compound; symmetry; system; method; remark; net spin on the atom (in its Voronoi cell) [electrons]
orthorhombic HfO2; Pca21; V_O–F_O, charge 0, spin 1/2, on the O site with 3 Hf at a mean 2.10 Å and the O site with 4 Hf at a mean 2.18 Å, about C1 symmetry, nucleus: Hf with 7 O at 2.03 to 2.26 Å, 5.9 Å from the atom with the most spin; DD-PBE0 on HSE06 geometries; the electron may be partly the host's own; 0.004
4H-SiC; P63mc; complex formed by a vanadium atom occupying a silicon lattice site and a fluorine atom occupying a carbon lattice site, 4H polytype, charge -1, spin 3/2, on the hexagonal site of Si and the quasi-cubic site of C, about Cs symmetry, nucleus: Si with 4 C at 1.84 to 1.91 Å, 3.08 Å from the atom with the most spin, mean of 2 alike; r2SCAN on HSE06 geometries; -; 0.030
HfZrO4; Pc; Y_Hf–W_Hf, polar orthorhombic phase, Hf and Zr in alternate (001) planes, charge 0, spin 1/2, about C1 symmetry, nucleus: W with 7 O at 1.89 to 2.25 Å, part of the defect and with the most spin; PBEsol on HSE06 geometries; -; 0.667